Computed values

compound	symmetry	system	method	remark	result
Ca2MgPd3Sb4	P-4m2, #115	Sc atom occupying a Ca lattice site (Sc_Ca), 1-in-8 replacement	r²SCAN	-	D(E) averaged from about 0.4 eV below to about 0.4 eV above EF 0.330 states/eV per atom
delta-Mn2GeO4(010) slab	-	4.6 Å thick layer	SevenNet-l3i5 (machine-learned potential)	not the ground state	surface energy σ 0.99 J/m^2
CsVCl6	C2/m, #12	-	MS0	doubtful	conduction-band effective mass 3.11 m_0
CsRbTl2I4	P2/m, #10	Pb atom occupying a Tl lattice site (Pb_Tl) (site 1 of 2), 1-in-8 replacement	optB86b-vdW	-	net spin magnetic moment per cell 1.001 Bohr magnetons; max. atomic spin moment ms 0.293 Bohr magnetons
Sc5SbBi4	Immm, #71	neutral interstitial Cu (Cu_i), 30 atoms per supercell, pure elements as reference	r²SCAN+SOC	doubtful: it includes the strain energy of another functional's geometry	E_form 0.59 eV
Y4RuIr2	R-3m, #166	-	vdW-DF	-	D(E) averaged from about 0.4 eV below to about 0.4 eV above EF 0.533 states/eV per atom
Pt3Ag5(110) slab	P4/mmm, #123	9.9 Å thick layer	HSE	-	calculated bandgap energy 0.00 eV
SrHfO3	R-3c, #167	neutral antisite Sr on the Hf sublattice (Sr_Hf), 40 atoms per supercell, pure elements as reference	LDA	doubtful: it includes the strain energy of another functional's geometry	E_form 8.76 eV